compound & method & calculated E_g(Al0.875Ga0.125N) [eV] \\
\hline
interface of In0.125Al0.6875Ga0.1875N with AlGaN (Al fraction 0.875), pseudomorphic on AlN(0001) & HSE06 with spin–orbit coupling & 5.33 \\